Simulation summary

With HSE06, we obtain for AlGaInSb₃ [P3m1, trigonal] a formation energy of -0.23 eV/atom.
With LDA, we obtain for Al₂Ni₂Y [I4/mmm, tetragonal] (remark: doubtful: it includes the strain energy of another functional's geometry) a formation energy of -0.59 eV/atom.